DFT results

With DFT (r2SCAN), we obtain for monoclinic Ca$_{2}$PdP$_{3}$ (P2$_{1}$/c) a theoretical band gap of 0.0 eV.

With r²SCAN+U+rVV10, we obtain for CsCoAsCl6 (C2) an effective density of valence states at 300 K of 2.4e+20 per cm³, a distance to the next valence band of its spin of 0.56 eV and a distance to the valence top of the other spin of 0.16 eV.

Calculations on SrAu2Zn2 (I4/mmm) with DFT (r2SCAN) (remark: metallic, and in good metals electrons carry most of the heat) yield an electronic thermal conductivity by Wiedemann Franz at 300 K of 50 W/(m K), a bulk over shear modulus of 4.50, a longitudinal sound speed of 3.12 km/s, a transverse sound speed of 1.29 km/s, a mean sound speed of 1.46 km/s, a Debye temperature of 157 K and a minimum lattice thermal conductivity of 0.41 W/(m K).

Calculations on monoclinic ZrMnP (P2$_{1}$/m) with DFT (r2SCAN) yield a volume of 15 Å³ per atom.

Calculations on triclinic C$_{12}$H$_{12}$CoN$_{10}$O$_{10}$S$_{2}$ (P$\bar{1}$) with r²SCAN+rVV10 yield a field gradient Vzz (Co) of 12.8 ×10²¹ V/m², a field gradient's asymmetry (Co) of 0.99, a quadrupole coupling size (Co) of 130 MHz, a highest NQR line (Co) of 24.9 MHz, a field gradient Vzz (S) of -7.47 ×10²¹ V/m² and a field gradient's asymmetry (S) of 0.45.

Calculations on orthorhombic Ba$_{5}$TeSe$_{4}$ (Immm) with r²SCAN+rVV10 yield a nearest neighbours (Ba–Se) of 3.28 Å and a nearest neighbours (Ba–Te) of 3.35 Å.

With r²SCAN+U+rVV10, we obtain for KBiMn2Cl8 (P-1) a mean Bader charge (K) of 0.86 e, a mean Bader charge (Bi) of 1.78 e, a mean Bader charge (Mn) of 1.46 e and a mean Bader charge (Cl) of -0.69 e.

With DFT (r2SCAN), we obtain for hexagonal Ra$_{3}$Ir(CN)$_{3}$ (P6$_{3}$/m) a volume of 23 Å³ per atom.

Calculations on orthorhombic NbCoP$_{2}$ (Pnma) with DFT (r2SCAN) yield a mean interband ε2 from 800 to 2500 nm of 28.

Calculations on triclinic Ta$_{4}$RuRh$_{5}$ (P$\bar{1}$) with DFT (r2SCAN) yield an absorption of a small sphere in water (400 to 700 nm) of 8.7 μm²/μm³ and an absorption of a small sphere in water (700 to 1350 nm) of 3.7 μm²/μm³.

With DFT (r2SCAN), we obtain for rhombohedral Zn$_{3}$Al$_{2}$ (R$\bar{3}$m) a permittivity at 633 nm (ε1) of -32 and a permittivity at 633 nm (ε2) of 26.

With DFT (r2SCAN), we obtain for Zr2IrGa2 (P4/mbm) a reflectance (450 nm) of 50 %, a reflectance (550 nm) of 47 %, a reflectance (633 nm) of 47 % and a reflectance (650 nm) of 48 %.